DFT results

crystal  space group  functional  remark  bulk modulus [GPa]  observed
Hf₃ZrO₈  Cm  SevenNet-l3i5 (machine-learned potential)  -  182  -
SnPb₆Se₇  R3̄  PBE  -  47  -
In₅PAs₂Sb₂  R3m  PET-OMat-S (machine-learned potential)  -  43  -
AlZr₃  Pm3̄n  r²SCAN  -  101  -
WZ AlAs  -  GFN1-xTB (tight binding)  -  67  AlAs (F-43m): bulk modulus 78.1 GPa
GeSi₉  I4̄m2  GFN1-xTB (tight binding)  -  83  -
AlYO₃  R3̄c  PET-OMat-S (machine-learned potential)  doubtful: the cell is unstable against strain in DFT  192  AlYO3 (Pnma): bulk modulus 192 GPa
BaSrCdAs2  P3m1  PET-MAD-S 1.6 (machine-learned potential)  -  41  -
Al  -  PET-OMat-S (machine-learned potential)  -  76  bulk modulus 72 GPa (approximate value)
Sn₂LaKS₆  P4/mmm  PET-OMat-S (machine-learned potential)  -  53  -
L12 NiAu₃  Pm3̄m  SevenNet-0 (machine-learned potential)  -  145  -
PbSn₂Si  P3m1  PET-MAD-S 1.6 (machine-learned potential)  -  43  -
Bi₂Mg₃S₂Cl₈  C2/m  PET-OMAD-S+D3(BJ) (machine-learned potential)  -  36  -
Ge  -  PBEsol  -  68  bulk modulus 76 GPa (isotropic aggregate from single-crystal elastic data)
AlAgK₂Cl₆  Fm3̄m  LDA  -  43  -
CdLiC₁₂  P6/mmm  GFN1-xTB (tight binding)  -  114  -